Computed values

At the r2SCAN+rVV10 level, the (001) surface of TaReO6 (space group P21) shows a surface energy of 0.47 J/m2.
According to r2SCAN meta-GGA, a CsCl-type CdAg(210) slab has a surface energy of 0.93 J/m2.
At the r2SCAN meta-GGA level, the (11-21) surface of LaPd3Ga2 (space group P6/mmm) shows a surface energy of 1.15 J/m2.
According to r2SCAN+rVV10, a CdCl2-type CdBr$_2$(01$\bar{1}$8) slab has a surface energy of 0.25 J/m2.